First-principles data

[r²SCAN] tetragonal Sc2MgH2 [I4/mmm]: formation energy = -0.47 eV/atom
[r2SCAN+rVV10] orthorhombic CaSbO2I [Cmcm]: formation energy = -2.07 eV/atom
[r2SCAN+U] LiGdMo2O8 [I-4]: formation energy = -2.49 eV/atom
[r²SCAN] monoclinic Sr5Mn2N6 [C2/c]: formation energy = -0.85 eV/atom